Computed values

bond-breaking step that turns adsorbed CH₃CCH into adsorbed CH₃CC plus hydrogen adatom on Al/Co-terminated CoAl(110)
functional: rev-vdW-DF2
TS C···H distance (bond cleavage): 1.55 Å
magnitude of the imaginary frequency at the transition state in the rigid-slab approximation: 802 1/cm
Bader charge on the adsorbate in the transition state (net): -0.87 e
zero-point vibrational energy correction to the forward reaction barrier: -0.16 eV